First-principles data

[DFT (r2SCAN)] monoclinic Bi2Ge2O7 in C2/m (remark: elastically unstable): density = 6.91 g/cm³